First-principles data

Q: What does AM05 give for the neutral V(Zn) defect in ilmenite-type TiZnO3 (R-3) (40 atoms per supercell, pure elements as reference) (remark: doubtful: it includes the strain energy of another functional's geometry)?
A: The ΔEf is 6.00 eV.

Task: estimate the SevenNet-0+D3(BJ) (machine-learned potential) result for the neutral V(Al) defect (next to 1 As and 3 P) in Al2InP2As (P3m1) (24 atoms per supercell, pure elements as reference).
Answer: ΔEf 3.09 eV

Task: estimate the GGA-PBEsol result for the neutral V(Br) defect in Sn2MgBr6 (P-31m) (27 atoms per supercell, pure elements as reference).
Answer: ΔEf 2.55 eV

Q: What does r2SCAN meta-GGA give for the neutral V(B) defect (site 2 of 2) in RuReB4 (P-6m2) (24 atoms per supercell, pure elements as reference)?
A: The ΔEf is 2.66 eV.

Task: estimate the GGA-PBE result for the neutral V(Nb) defect in NbTaLi2O6 (R3) (40 atoms per supercell, pure elements as reference).
Answer: ΔEf 17.04 eV

Q: What does r2SCAN meta-GGA give for the neutral V(Rh) defect in Al2RhLi (Fm-3m) (32 atoms per supercell, pure elements as reference)?
A: The ΔEf is 3.39 eV.

Q: What does GGA-PBEsol give for the neutral Se(i) defect in stannite-type SnHgCu2Se4 (32 atoms per supercell, pure elements as reference) (remark: doubtful)?
A: The ΔEf is 1.47 eV.

Task: estimate the GGA-PBEsol result for the neutral Na(Y) defect (site 2 of 2) in Y2LiNaO4 (P21) (32 atoms per supercell, pure elements as reference).
Answer: ΔEf 8.99 eV

Task: estimate the rev-vdW-DF2 result for the neutral V(Ga) defect in Ga2Sr (P6/mmm) (Ga-rich case, periodic cell with 24 atoms) (remark: doubtful: it includes the strain energy of another functional's geometry).
Answer: ΔEf 1.55 eV

Task: estimate the GGA-PBEsol result for the neutral V(Zn) defect (site 1 of 2) in Zn2MgTe3 (P3m1) (24 atoms per supercell, pure elements as reference).
Answer: ΔEf 2.38 eV

Q: What does MACE-MPA-0 (machine-learned potential) give for the neutral V(Sb) defect (site 2 of 2) in Sb4S3Te3 (P-1) (30 atoms per supercell, pure elements as reference)?
A: The ΔEf is 0.68 eV.

Task: estimate the GGA-PBEsol result for the neutral V(C) defect in ZrHfCN (P3m1) (36 atoms per supercell, pure elements as reference).
Answer: ΔEf 0.65 eV

Q: What does r2SCAN meta-GGA give for a neutral Zr interstitial in Hf3ZrO8 (P-4m2) (48-atom cell, from the pure elements)?
A: The ΔEf is 3.76 eV.

Q: What does GGA-PBEsol give for the neutral V(Mo) defect in MoWC2 (Pmm2) (32 atoms per supercell, pure elements as reference)?
A: The ΔEf is 6.55 eV.

Q: What does PET-OMat-S (machine-learned potential) give for the neutral V(In) defect in AlIn2P3 (P-3m1) (24 atoms per supercell, pure elements as reference)?
A: The ΔEf is 1.77 eV.

Q: What does GGA-PBE give for the neutral In(K) defect in InKS2 (R-3m) (28 atoms per supercell, pure elements as reference)?
A: The ΔEf is 1.71 eV.

Task: estimate the SevenNet-0+D3(BJ) (machine-learned potential) result for a neutral Se vacancy (site 5 of 5) in W3MoS3Se5 (P3m1) (36-atom cell, from the pure elements).
Answer: ΔEf 3.28 eV

Task: estimate the RPBE result for the neutral V(O) defect (site 1 of 2) in LuSi2TaO8 (I-4) (24 atoms per supercell, pure elements as reference) (remark: doubtful: it includes the strain energy of another functional's geometry).
Answer: ΔEf 5.02 eV

Q: What does MACE-MPA-0 (machine-learned potential) give for the neutral V(Si) defect (site 9 of 9) in GeSi3 (Pm) (Ge-rich case, periodic cell with 24 atoms)?
A: The ΔEf is 2.50 eV.

Task: estimate the PBE+D3(BJ) result for the neutral H(i) defect in Si5C4Ge (Cm) (30 atoms per supercell, pure elements as reference) (remark: doubtful: it includes the strain energy of another functional's geometry).
Answer: ΔEf 0.50 eV

Task: estimate the MACE-MPA-0+D3(BJ) (machine-learned potential) result for the neutral V(Si) defect (site 2 of 2) in SnSi2C3 (P3m1) (24 atoms per supercell, pure elements as reference).
Answer: ΔEf 5.59 eV

Q: What does GGA-PBE give for the neutral H(i) defect in Al4GaAs5 (Cm) (30 atoms per supercell, pure elements as reference)?
A: The ΔEf is 1.72 eV.

Task: estimate the GGA-PBEsol result for the neutral V(Si) defect (site 3 of 4) in SiGe (P3m1) (Ge-rich case, periodic cell with 32 atoms) (remark: doubtful).
Answer: ΔEf 2.45 eV

Task: estimate the GGA-PBE result for the neutral W(Li) defect (3-fold site) in WHfLi2O6 (R3) (40 atoms per supercell, pure elements as reference).
Answer: ΔEf 4.54 eV